monoclinic hafnium oxide (P21/c, No. 14), interstitial C (C(i)), total spin moment of 1 μB in the +3 charge state and 0 μB in the +2 charge state, with a metastable structure in the +2 charge state | HSE06 (remark: one charge is never the lowest (negative U); the host also self-traps holes; such energies were too low in their lab check) | classical (Franck-Condon) emission energy for radiative hole capture at charge +2 0.51 eV | E_abs for hole photoemission to the valence band from q = +3 (vertical) 4.23 eV